First-principles data

shorted metal-ferroelectric-metal structure of Pca2_1 Hf0.5Zr0.5O2(001) with Ti-terminated TiN(111) as top and bottom electrodes, 8 cation planes thick, ordered alloy, rock-salt TiN strained to fit the film, abrupt single-domain model, polarization counted from cubic fluorite, with Y in place of all the outermost cations and 1/2 O removed for each outermost cation at its top interface, polarized away from the top interface
functional: PBEsol with a finer k-mesh on r2SCAN+rVV10 geometries
remark: the same calculation in HSE06 missed its lab check; the film became distorted at an interface
conduction-band offset from the electrode Fermi level (P away from the interface): 1.65 eV
Φ_n (P pointing toward the interface): 0.28 eV
hole barrier Φ_h at the interface with negative bound polarization charge: 2.36 eV
depth of the valence-band maximum below the electrode Fermi level (P toward the interface): 3.73 eV